Computed values

| Formula | Space group | System | Functional | Remark | Result |
|---|---|---|---|---|---|
| Sc9ZrAl2 | P4/mmm | Ga on the Al site (GaAl), 1-in-4 replacement | r2SCAN | - | a-axis lattice constant 4.451 Å; cell parameter along the c axis 13.62 Å; doped-site bond distance d_avg, averaged over the 12 nearest neighbours 3.146 Å; relative change in mean atomic volume -0.510 % |
| LaFeSi2 | Cmcm | - | r2SCAN | - | a-axis lattice constant 4.164 Å; unit-cell parameter b 17.16 Å; cell parameter along the c axis 4.038 Å |
| BaGe3Se4 | Pm | - | PBEsol | - | a-axis lattice constant 4.380 Å; unit-cell parameter b 4.025 Å; cell parameter along the c axis 11.43 Å; volumetric mass density 5.531 g/cc; mean nearest-neighbour distance 2.601 Å; average distance from Se to the nearest atom 2.530 Å |
| TaTi2SiC4 | P3m1 | - | r2SCAN | - | a-axis lattice constant 3.284 Å; cell parameter along the c axis 10.88 Å; volumetric mass density 5.768 g/cc; mean nearest-neighbour distance 1.982 Å; minimum atomic pair distance r_min 1.877 Å |
| Ru2PtCuAl2 | P4/mmm | Ag on the Pt site (AgPt), 1-in-4 replacement | r2SCAN | - | a-axis lattice constant 3.034 Å; cell parameter along the c axis 8.805 Å; doped-site bond distance d_avg, averaged over the 14 nearest neighbours 2.847 Å; relative change in mean atomic volume 0.981 % |
| Pd6Au5In | Immm | - | r2SCAN | - | a-axis lattice constant 4.260 Å; unit-cell parameter b 7.249 Å; cell parameter along the c axis 12.72 Å; volumetric mass density 14.70 g/cc; mean nearest-neighbour distance 2.774 Å; minimum atomic pair distance r_min 2.759 Å |
| Zr2VCN2 | P3m1 | - | PBEsol | - | a-axis lattice constant 3.161 Å; cell parameter along the c axis 7.550 Å |
| wadsleyite (Mg2SiO4) | - | Ni on the Si site (NiSi), 1-in-4 replacement | r2SCAN | - | a-axis lattice constant 5.734 Å; unit-cell parameter b 11.55 Å; cell parameter along the c axis 8.262 Å; doped-site bond distance d_avg, averaged over the 4 nearest neighbours 1.814 Å; relative change in mean atomic volume 2.129 % |
| CaIn2SnTe4 | P2/m | - | r2SCAN | - | a-axis lattice constant 7.734 Å; unit-cell parameter b 4.416 Å; cell parameter along the c axis 7.822 Å |
| Pd2P | Fm-3m | - | r2SCAN | - | a-axis lattice constant 5.691 Å |
| Ba3CuIn | C2/m | - | r2SCAN | - | a-axis lattice constant 19.75 Å; unit-cell parameter b 4.377 Å; cell parameter along the c axis 9.958 Å; volumetric mass density 4.559 g/cc; mean nearest-neighbour distance 3.239 Å; lattice parameter β (conventional cell) 92.33 degrees |
| Ta7Cu6 | R-3m | Hf on the Ta site (HfTa) (12-fold site), 1-in-28 replacement | r2SCAN | - | a-axis lattice constant 4.966 Å; cell parameter along the c axis 27.30 Å; doped-site bond distance d_avg, averaged over the 12 nearest neighbours 2.766 Å; relative change in mean atomic volume 0.363 % |
| CaIn5O8 | F-43m | Sn on the In site (SnIn) (4-fold site), 1-in-20 replacement | r2SCAN | - | a-axis lattice constant 9.293 Å; doped-site bond distance d_avg, averaged over the 4 nearest neighbours 2.312 Å; relative change in mean atomic volume 0.536 % |
| La6As2P3Se | P-1 | - | r2SCAN | - | a-axis lattice constant 4.321 Å; unit-cell parameter b 8.661 Å; cell parameter along the c axis 9.672 Å |
| Mg2InCr3S8 | R-3m | - | r2SCAN | not the ground state | a-axis lattice constant 7.270 Å; cell parameter along the c axis 18.12 Å |
| AuGaTe2 | P1 | Cd on the Ga site (CdGa) (next to 1 Au and 4 Te), 1-in-8 replacement | r²SCAN+D3(BJ) | - | a-axis lattice constant 4.354 Å; unit-cell parameter b 7.508 Å; cell parameter along the c axis 8.152 Å; doped-site bond distance d_avg, averaged over the 5 nearest neighbours 2.927 Å; relative change in mean atomic volume -0.148 % |
| Ga4NP2As | Pmm2 | Si on the As site (SiAs), 1-in-4 replacement | r2SCAN | - | a-axis lattice constant 3.725 Å; unit-cell parameter b 3.705 Å; cell parameter along the c axis 10.56 Å; doped-site bond distance d_avg, averaged over the 4 nearest neighbours 2.364 Å; relative change in mean atomic volume -0.159 % |
| wolframite-type MgWO4 | P2/c | Ag on the W site (AgW), 1-in-4 replacement | r2SCAN | - | a-axis lattice constant 4.657 Å; unit-cell parameter b 5.660 Å; cell parameter along the c axis 5.004 Å; doped-site bond distance d_avg, averaged over the 6 nearest neighbours 1.993 Å; relative change in mean atomic volume 0.563 % |
| SrCu2Al3 | Cmcm | Ga on the Al site (GaAl) (7-fold site), 1-in-12 replacement | r2SCAN | - | a-axis lattice constant 10.50 Å; unit-cell parameter b 8.098 Å; cell parameter along the c axis 5.147 Å; doped-site bond distance d_avg, averaged over the 7 nearest neighbours 2.636 Å; relative change in mean atomic volume -0.297 % |
| Cu5AlP | P4/mmm | - | r2SCAN | - | a-axis lattice constant 3.798 Å; cell parameter along the c axis 6.163 Å |
| Zr10AlSnSb4 | I422 | - | r2SCAN | - | a-axis lattice constant 11.19 Å; cell parameter along the c axis 5.602 Å |
| RhCo5Ni | Cm | - | PBEsol | - | a-axis lattice constant 4.342 Å; unit-cell parameter b 2.513 Å; cell parameter along the c axis 14.20 Å; volumetric mass density 9.831 g/cc; mean nearest-neighbour distance 2.442 Å; mean nearest-neighbour (NN) distance of rhodium for a coordination number of 12 2.547 Å |
| Ba5Pd2Bi | Fmmm | - | r2SCAN | - | a-axis lattice constant 12.50 Å; unit-cell parameter b 12.50 Å; cell parameter along the c axis 15.61 Å |
| Th3P4-type La3Se4 | - | Ba on the La site (BaLa), 1-in-12 replacement | r2SCAN | - | a-axis lattice constant 9.156 Å; doped-site bond distance d_avg, averaged over the 8 nearest neighbours 3.261 Å; relative change in mean atomic volume 1.672 % |
| Sc6RuSe2 | P-62m | - | r2SCAN | - | a-axis lattice constant 7.453 Å; cell parameter along the c axis 3.761 Å; volumetric mass density 4.853 g/cc; mean nearest-neighbour distance 2.791 Å; mean nearest-neighbour (NN) distance of selenium for a coordination number of 9 2.923 Å |
| TiZrO | P3m1 | - | r2SCAN | - | a-axis lattice constant 3.118 Å; cell parameter along the c axis 5.038 Å; volumetric mass density 6.071 g/cc; mean nearest-neighbour distance 2.213 Å; mean nearest-neighbour (NN) distance of titanium for a coordination number of 3 2.166 Å |
| ordered In0.25Al0.75BAs2 | Cm | Sb on the As site (SbAs) (site 6 of 8), 1-in-24 replacement | r2SCAN | - | a-axis lattice constant 6.486 Å; unit-cell parameter b 3.744 Å; cell parameter along the c axis 25.20 Å; doped-site bond distance d_avg, averaged over the 4 nearest neighbours 2.439 Å; relative change in mean atomic volume 1.047 % |
| Ta2AuAl | Immm | Pt on the Au site (PtAu), 1-in-9 replacement | r2SCAN | - | a-axis lattice constant 3.999 Å; unit-cell parameter b 3.804 Å; cell parameter along the c axis 8.784 Å; doped-site bond distance d_avg, averaged over the 12 nearest neighbours 2.856 Å; relative change in mean atomic volume -0.341 % |
| Ca3RhZn3 | P-1 | Zr on the Ca site (ZrCa) (8-fold site), 1-in-12 replacement | PBEsol | - | a-axis lattice constant 3.975 Å; unit-cell parameter b 5.740 Å; cell parameter along the c axis 14.70 Å; doped-site bond distance d_avg, averaged over the 8 nearest neighbours 2.916 Å; relative change in mean atomic volume -2.434 % |
| Cd4Sn8Zn4O15N | Cm | - | r²SCAN+D3(BJ) | - | a-axis lattice constant 9.457 Å; unit-cell parameter b 13.16 Å; cell parameter along the c axis 9.050 Å |
| LiGaI4 | I-4 | - | r2SCAN | - | a-axis lattice constant 6.579 Å; cell parameter along the c axis 11.43 Å |
| Zr3Ta2Ge3 | P63/mcm | Y substituting for Zr, 1 in 12 | r2SCAN | - | a-axis lattice constant 7.935 Å; cell parameter along the c axis 5.454 Å; doped-site bond distance d_avg, averaged over the 15 nearest neighbours 3.228 Å; relative change in mean atomic volume 0.921 % |